formula	space group	case	method	remark	result
diamond-cubic Ge	Fd-3m	vacancy of Ge next to interstitial Li, net spin 1 μB at charge -2 and 0 μB at charge -3	DD-r2SCAN	from an extrapolated curve; such values missed their lab check	lattice relaxation energy in charge state -2, starting from the relaxed structure of charge state -3 0.05 eV; S (q = -2, from the q = -3 geometry) 4.4
amorphous indium-gallium oxide (1:2 In:Ga)	-	In atom (with a share of the trapped electrons; neighbours O at 2.17 and 2.18 Å; nearest metal In at 3.08 Å; 2.49 Å from the defect) at an O vacancy holding one H (charge -1; as H on metal; the missing O was bonded to 2 In and 1 Ga; nearest metals Ga at 1.6 Å, In at 2.4 Å, In at 2.5 Å, Ga at 3.2 Å and Ga at 3.4 Å)	r2SCAN	such values missed their lab check, which had only other elements; a learned potential made the glass; metals trap two of the electrons, and in HSE06 such forms are almost never as stable as charge +1; includes a lasting rearrangement of the glass; the sign means little, as η is near 1	¹¹⁵In quadrupole coupling C_Q (eQV_zz/h) 396 MHz; ηQ 0.83
sapphire (aluminium oxide)	-	Y substituting for Al adjacent to an O self-interstitial (Y_Al–O_i), lowest-energy structure taken separately for each charge	HSE06	not checked against measurements	V_rel (q = 0) 23.0 Å3; strain derivative of the formation energy in charge state 0 under tensile biaxial strain in the (001) plane -687 meV/%; strain derivative of the defect formation energy for uniaxial stress along [100] (tensile strain positive), charge state 0, minimum over defect orientations -366 meV/%; rate of change of the formation energy with uniaxial-stress tensile strain along [100], q = 0, highest value over orientations -146 meV/%
RhSi	Pnma	interstitial Br, most stable site, Br taken from HBr with release of H2	PBEsol on rescaled r2SCAN geometries	not checked against measurements; the lowest interstitial has a host atom off its site, which may take a high barrier to reach; the small cell strains the interstitial, raising its energy	solution energy without ZPE correction 6.19 eV; energy of solution corrected for zero-point vibrations using r2SCAN frequencies 6.19 eV
the reaction ScCp2Cl* → Sc(cyclo[CCHCHCHCH])CpCl* + H* on Al/Sc-terminated Al3Sc(111) precovered with 2.5 (Cp) per nm²	-	2.03 nm² cell	optB88-vdW//rev-vdW-DF2	the same calculation in rev-vdW-DF2 missed its lab check on clean surfaces' barriers; an adsorbed state may be short-lived; the surface itself rearranges	activation energy from the adsorbed reactant 1.20 eV
hexagonal lanthanum(III) oxide	-	Al substituting for La adjacent to Al substituting for La (AlLa–AlLa), charge 0, Ci but nearly C2h symmetry, local vibrational mode: the highest of 7	r2SCAN	its lab check passed, but had no case like this	harm. freq. 730 cm⁻¹
cubic gallium(III) phosphide	-	Ag substituting for Ga (AgGa), μ_tot(q = -1) = 1 μB, μ_tot(q = -2) = 0 μB	HISS	such values missed their lab check	lattice relaxation energy in charge state -1, starting from the relaxed structure of charge state -2 0.15 eV; S (q = -1, from the q = -2 geometry) 7.5; energy of the effective phonon mode at charge -1, 1D configuration coordinate for the -1/-2 transition 18 meV; lattice relaxation energy in charge state -2, starting from the relaxed structure of charge state -1 0.16 eV; S (q = -2, from the q = -1 geometry) 7.7; energy of the effective phonon mode at charge -2, 1D configuration coordinate for the -1/-2 transition 19 meV
amorphous indium-gallium oxide (3:1 In:Ga)	-	interstitial H (charge -1; with two electrons trapped on metals)	r2SCAN	not checked against measurements; a learned potential made the glass; with the core hole its sign may differ; most sites may ionize in a larger cell; some sites aren't minima in HSE06; some sites include a lasting rearrangement of the glass; most sites are probably less stable than at charge +1	1σ of the initial-state O 1s ΔBE across 32 sites (mean over non-OH O within 4 Å of the defect, vs. the same atoms without the defect) 0.10 eV
gaseous ZnCl(OPh)	-	name: chloro(phenoxo)zinc	G0W0@ωB97X-D3(BJ)//ωB97X-D3(BJ)	-	ionisation energy of occupied level 1, counted from the highest, degenerate levels grouped 8.4 eV
AlEt3 adsorbed on bare AlN(10-10)	-	coverage 1.08 per nm², reacted: split into AlC4H10 (on Al and N) and C2H5 (on Al), 1 Al-C bond opened	HSE06-D3//r2SCAN+rVV10	not checked against measurements; counts from the monomer, though the vapour can be largely dimers; other products may be lower	adsorption energy with surface reaction, referenced to the gas-phase molecule (exothermic negative) -4.42 eV
amorphous oxide with a metal composition of In:Ga:Zn = 1:3:2	-	O atom (bonded to 2 Ga and 1 Zn at 1.91 to 2.01 Å), defect-free, melt-quenched sample 8	r2SCAN with semicore states	such values missed their lab check; a learned potential made the glass	C_Q(¹⁷O) 3.58 MHz
amorphous HfO2 with a surface OH density of 6.7 nm⁻²	-	Cl atom (bonded to In, and to Hf of the surface) of intact adsorbed InCl3, θ = 0.84 nm⁻²	r2SCAN ΔSCF on r2SCAN+rVV10 geometries	its lab check passed, but had no case like this; one small patch, and a learned potential made the glass	Cl 2p3/2 binding energy (referenced to the vacuum level of the adsorbate-free surface, calibrated to one measured line) 203.27 eV
O vacancy with added H and F near the interface of SiO2 on Si0.75Ge0.25(001) strained to Si	-	0.3 angstroms inside the Si0.75Ge0.25 from interface 1	HISS	one site in one model; a metastable level in HSE06; the same calculation in HSE06 missed its lab check	(+2/+1) charge transition level above the VBM of Si0.75Ge0.25 0.66 eV
(101) face of α-cristobalite (SiO2) bearing 4.9 single silanols (≡Si–OH) per square nanometre	-	reaction O-InMe(dmp)* + H2O → O-In(OH)(dmp)* + CH4 (co-reactant's ligand exchange; following O-H* + InMe2(dmp) → O-InMe(dmp)* + CH4; the grafted In is bonded to one O of the surface; dmp = 3-dimethylaminopropyl), 1.63 nm² supercell	RPBE//r2SCAN+rVV10	r2SCAN+rVV10 missed its lab check on barriers	transition-state energy above the adsorbed reactants 1.27 eV; TS energy relative to isolated reactants 0.93 eV; E(TS) − E(adsorbed products) 1.74 eV
reaction Ir(MeCp)(chd)* → Ir(chd)* + (MeCp)* on Ir(211) precovered with 7.7 O per nm²	-	1.82 nm² cell, chd: 1,3-cyclohexadiene	RPBE//rev-vdW-DF2	-	transition-state energy relative to the gas-phase reactant 1.06 eV
CuBe	Pm-3m	in shear on (110) along [1-11], other stresses relaxed	r2SCAN	-	energy increase ΔE relative to the unsheared crystal at 17.5% shear strain 30.9 meV/atom; energy increase ΔE relative to the unsheared crystal at 19.2% shear strain 35.9 meV/atom